Computed values

## VGaGe (vanadium gallium germanide) (space group P3112), keeping the VSiGe lattice
DFT (PBEsol) results
electronic DOS in a window of about ±0.2 eV centered on the Fermi energy: 0.552 states/eV per atom